DFT results

Within r²SCAN+rVV10, the reaction Si* + F* + Al(CH3)3(g) → Si(CH3)* + AlF(CH3)2(g) at a top Si atom (originally bonded to 3 O and 1 F) on amorphous SiO₂ with 4.1 F/nm² (surface area of 1.45 nm² per cell) (remark: not checked against measurements; one patch of a glass that a learned potential made) is found to have an energy change on ligand uptake of -0.69 eV.